{"formula": "Al1 Ga1 In1 O6 Sc1", "sg": "Cm", "xc": "DFT-PBEsol", "remark": "doubtful: it includes the strain energy of another functional's geometry", "formation energy referenced to the Cm phases of InGaAl2O6 and InGaSc2O6 [meV/atom]": 70.38}